Computed values

Compound, Space group, System, Theory, Remark, Result
tungsten mononitride, "Pm-3m, cubic", "Y_W, rich limits from the elemental reference phases or the onset of spontaneous vacancy formation, neglecting secondary compound phases", DFT-r2SCAN, not checked against measurements, "solution energy (W-rich, Y from bulk Y) 1.09 eV; solution energy (N-rich, Y from bulk Y) 0.14 eV"
TiAlN2, "I41/amd, tetragonal", "Rh_Al, ordered alloy", optB86b-vdW on r2SCAN geometries, not checked against measurements, solution energy (against bulk Rh and bulk Al) 4.41 eV
tungsten, "Pm-3n, cubic", "Ga_W, most favorable crystallographically distinct site", optB86b-vdW on r2SCAN geometries, not checked against measurements, solution energy (against bulk Ga) 0.60 eV
trimolybdenum silicide, "Pm-3n, cubic", "Br_i, favoured position for Br, neighbours 1 Si and 3 Mo, strong Si relaxation off the ideal lattice, Br supplied by Br2 gas", r2SCAN+rVV10 on rescaled r2SCAN geometries, "not checked against measurements; the small cell strains the interstitial, raising its energy", solution energy (without zero-point energy) 9.98 eV; solution energy (with zero-point energy from r2SCAN) 10.01 eV
SiO2 glass of ordinary density modelled by the bond-switching method, -, "one NO molecule, deepest energy well in a single cell, centered 3.14 Å from the closest atom of the undisturbed matrix, with a closest contact of 3.05 Å between N and O", PBE0-D3(BJ) on r2SCAN+rVV10 geometries, not checked against measurements; the glass is a bond-switching model; the search can miss sites where the gas takes an electron or reacts, "solution energy (from the free gas, negative if bound) -0.29 eV"
dimolybdenum carbide, "Pbcn, orthorhombic", Mg_Mo, RPBE on r2SCAN geometries, not checked against measurements, solution energy (against bulk Mg and bulk Mo) 0.75 eV
an extra Y atom in amorphous ZrO2, -, "charge +3, Fermi level at mid-gap, mean over cells' lowest sites", HSE06 on r2SCAN geometries, not checked against measurements; a learned potential made the glass, solution energy (against a free Y atom) -10.80 eV
ditungsten carbide, "P-31m, trigonal", Ga_i, optB86b-vdW on r2SCAN geometries, not checked against measurements, solution energy (against bulk Ga) 4.48 eV
Mo2N, I41/amd, Os on N's site, RPBE on r2SCAN geometries, "not checked against measurements; the host's order may not be its lowest; the perfect host can distort, which makes this less sure", solution energy (against bulk Os and N2) 6.03 eV
niobium monocarbide, "Fm-3m, cubic", "B_i, energetically preferred site, surrounded by 3 C and 1 Nb, B chemical potential from rhombohedral α-B", r2SCAN+rVV10 on rescaled r2SCAN geometries, "not checked against measurements; the defect's cell may have distorted, which slightly raises its energy", solution energy (without zero-point energy) 3.28 eV
iridium oxide, "P42/mnm, tetragonal", "Re_Ir, rich limits from the elemental reference phases or the onset of spontaneous vacancy formation, neglecting secondary compound phases", RPBE on r2SCAN geometries, not checked against measurements, "solution energy (Ir-rich, Re from bulk Re) -1.75 eV; solution energy (O-rich, Re from bulk Re) -3.58 eV"
Ni2Si, Pnma, interstitial Cu, PBEsol on r2SCAN geometries, not checked against measurements, solution energy (against bulk Cu) 3.72 eV
an extra Au atom in fluorosilicate glass (SiOF) with 7% F, -, "charge +3, Fermi level at mid-gap, mean over cells' lowest sites", DD-PBE0 on r2SCAN geometries, not checked against measurements; the glass is a bond-switching model; charge or spin leaves the guest in some cells; an electronic state is unsure; this method may prefer other sites, solution energy (against a free Au atom) 8.90 eV
ZrSi2, Cmcm, "Hf on Si's site, the lowest of the inequivalent sites, rich limits set by the pure elements or spontaneous vacancies, ignoring other compounds", DFT-r2SCAN, not checked against measurements, "solution energy (Zr-rich, Hf from bulk Hf) 0.40 eV; solution energy (Si-rich, Hf from bulk Hf) 1.20 eV"
"a-SiOₓ (x = 1.5, Si44O66 model)", -, "one HF molecule, deepest energy well in a single cell, centered 2.74 Å from the closest atom of the undisturbed matrix, with a closest contact of 1.75 Å between H and O", r2SCAN on r2SCAN+rVV10 geometries, not checked against measurements; the glass is a bond-switching model, "solution energy (from the free gas, negative if bound) -0.45 eV"
ruthenium monosilicide, "Pm-3m, cubic", "Br bound to the Ru vacancy, Br with 8 Si and 4 Ru neighbors, including Ru vacancy formation, chemical potentials from gaseous Br2 for Br and the pure element for Ru", r2SCAN+rVV10 on rescaled r2SCAN geometries, not checked against measurements, solution energy (without zero-point energy) 7.78 eV; solution energy (with zero-point energy from r2SCAN) 7.80 eV
HfN, Fm-3m, interstitial Fe, optB86b-vdW on r2SCAN geometries, not checked against measurements; it pushes an atom of N off its site, solution energy (against bulk Fe) 6.93 eV
Ti3SiC2, P63/mmc, Mn on C's site, RPBE on r2SCAN geometries, not checked against measurements, solution energy (against bulk Mn and diamond) 5.03 eV
iridium monosilicide, "Pnma, orthorhombic", Pd_Ir, PBEsol on r2SCAN geometries, not checked against measurements, solution energy (against bulk Pd and bulk Ir) -0.17 eV
scandium trialuminide, "Pm-3m, cubic", Zr_Sc, optB86b-vdW on r2SCAN geometries, not checked against measurements, solution energy (against bulk Zr and bulk Sc) -0.05 eV
trinickel silicide, "Pm-3m, cubic", Hf_Ni, RPBE on r2SCAN geometries, not checked against measurements, solution energy (against bulk Hf and bulk Ni) 0.59 eV
Ta5N6, P63/mcm, interstitial Be, RPBE on r2SCAN geometries, not checked against measurements, solution energy (against bulk Be) 1.27 eV
a-TiSi2O6, -, "one He atom, deepest energy well in a single cell, centered 3.2 Å from the closest atom of the undisturbed matrix, with a closest contact of 3.20 Å between He and O", rev-vdW-DF2 on r2SCAN+rVV10 geometries, not checked against measurements; a learned potential made the glass, "solution energy (from the free gas, negative if bound) -0.06 eV"
tantalum, "P42/mnm, tetragonal", "S_i, minimum-energy position, CN = 7 (S–Ta), via dissociation of H2S into dissolved S and free H2", r2SCAN+rVV10 on rescaled r2SCAN geometries, not checked against measurements, solution energy (without zero-point energy) -0.59 eV; solution energy (with zero-point energy from r2SCAN) -0.66 eV
tantalum disilicide, "P6222, hexagonal", "Pd_Si, rich limits from the elemental reference phases or the onset of spontaneous vacancy formation, neglecting secondary compound phases", DFT-r2SCAN, not checked against measurements, "solution energy (Ta-rich, Pd from bulk Pd) 0.03 eV; solution energy (Si-rich, Pd from bulk Pd) 0.72 eV"
interstitial Ir atom in sp²-bonded a-BN, -, "charge state q = -1, electron chemical potential at midgap, average over the cells' most stable sites", DD-PBE0 on r2SCAN geometries, not checked against measurements; the glass is a bond-switching model; the glass settled further in some cells, solution energy (against a free Ir atom) -4.05 eV
additional Be atom in organosilicate glass (SiCOH) with a 25% fraction of CH2 bridging groups, -, "charge state q = +1, electron chemical potential at midgap, average over the cells' most stable sites", r2SCAN+rVV10 on r2SCAN geometries, not checked against measurements; the glass is a bond-switching model, solution energy (against bulk Be) 1.94 eV; solution energy (against a free Be atom) -1.94 eV
ditantalum nitride, "P-31m, trigonal", "B_i, ground-state site, B displaces host N from its site, 6-fold Ta coordination, ejected N off the lattice, B supplied by B2H6, H2 released", DFT-r2SCAN, "not checked against measurements; the lowest interstitial has a host atom off its site, which may take a high barrier to reach; in the undisturbed crystal it would dissolve less, bind to vacancies more strongly and perhaps move faster", solution energy (without zero-point energy) 0.23 eV; solution energy (with zero-point energy) -0.07 eV
dititanium nitride, "P42/mnm, tetragonal", Re_Ti, DFT-r2SCAN, not checked against measurements, solution energy (against bulk Re and bulk Ti) 1.84 eV
an extra Mo atom in amorphous Y2Si2O7, -, "charge 0, mean over cells' lowest sites", HSE06 on r2SCAN geometries, not checked against measurements; a learned potential made the glass, solution energy (against a free Mo atom) -1.29 eV
interstitial La in amorphous NbN, -, "relaxation started from the biggest holes in the network, averaged over sites", PBEsol on r2SCAN geometries, "not checked against measurements; a learned potential made the glass; an estimate, as the glass settled further at some sites", solution energy (against bulk La) -0.62 eV
ruthenium aluminide, "Pm-3m, cubic", Hf_Ru, PBEsol on r2SCAN geometries, not checked against measurements, solution energy (against bulk Hf and bulk Ru) 0.39 eV